Simulation summary

Task: estimate the r²SCAN+rVV10 result for WMoSeS3 (P3m1).
Answer: energy of formation -0.87 eV per atom

Task: estimate the r²SCAN+U result for Sr$_{6}$Ni$_{5}$O$_{15}$ (P321).
Answer: shear modulus 54 GPa and Young's modulus 141 GPa

Q: What does r²SCAN+rVV10 give for Na$_{2}$SnGeBr$_{6}$ (R3)?
A: The shear modulus is 4 GPa and the Young's modulus is 10 GPa.

Q: What does rev-vdW-DF2 give for CsBi(CO3)2 (P-1)?
A: The volume is 14.8 Å³ per atom.

Task: estimate the r2SCAN meta-GGA result for CdZnP$_{4}$ (Cc).
Answer: energy of formation -0.21 eV per atom

Task: estimate the r2SCAN meta-GGA result for SnRaF6(11-20) (R-3).
Answer: ionization potential 9.55 eV

Q: What does r²SCAN+U give for ZnMnO$_{2}$ (I$\bar{4}$2d)?
A: The density is 5.05 g/cm³ and the energy above competing phases is 15 meV/atom.

Task: estimate the r2SCAN meta-GGA result for TlYHgTe$_{3}$ (Cmcm).
Answer: bulk modulus 25 GPa

Task: estimate the r2SCAN meta-GGA result for ZnCoS$_{2}$ (P$\bar{4}$m2).
Answer: density 4.15 g/cm³, energy above competing phases 13 meV/atom and cohesive energy 3.74 eV/atom

Task: estimate the r2SCAN meta-GGA result for a (100)-oriented surface of NbV$_{2}$O$_{7}$ (Pa$\bar{3}$).
Answer: work function 5.75 eV

Task: estimate the B3LYP result for NaScTi$_{15}$O$_{32}$ (Pmm2) (remark: without LO-TO splitting).
Answer: top optical phonon 800 cm⁻¹

Task: estimate the a fit to the RPA's screening (on r²SCAN's bands) result for LiBiGeS$_{4}$ (P4/nnc).
Answer: inverse range of the screening 1.21 Å⁻¹